{"compound": "water-phase oxidation of Si-Si in the silicon model cluster SiF₃-SiH₃ by peroxyacetic acid with HF", "system": "stepwise oxidation by 1 molar preassociated etchant with 3 added explicit waters", "method": "r2SCAN-D4/SMD//B3LYP-D4", "remark": "this method missed its lab check; the change with temperature is unreliable", "log10(k_Eyring/s⁻¹) per bond at 80 °C with 1 mol/L pre-associated etchant": 8.1}
{"compound": "gaseous Si(OEt)2", "system": "name: diethoxosilicon", "method": "G0W0@ωB97X-D3(BJ)//ωB97X-D3(BJ)", "binding energy of occupied level 1, counted from the highest, with levels of like energy grouped [eV]": 9.2, "binding energy of occupied level 2, counted from the highest, with levels of like energy grouped [eV]": 10.8, "binding energy of occupied level 3, counted from the highest, with levels of like energy grouped [eV]": 11.5, "binding energy of occupied level 4, counted from the highest, with levels of like energy grouped [eV]": 12.1, "binding energy of occupied level 5, counted from the highest, with levels of like energy grouped [eV]": 13.4, "binding energy of occupied level 6, counted from the highest, with levels of like energy grouped [eV]": 13.7}